First-principles data

Crystal, Space group, Case, Method, Result
Y₄CBiSb, Cmcm, -, r2SCAN, formation energy -0.9 eV per atom
PdNi2Al3, P4/mmm, "(101) surface, 13.8 Å film", optB86b-vdW, density of states within about 0.2 eV of the Fermi level 0.454 states/eV per atom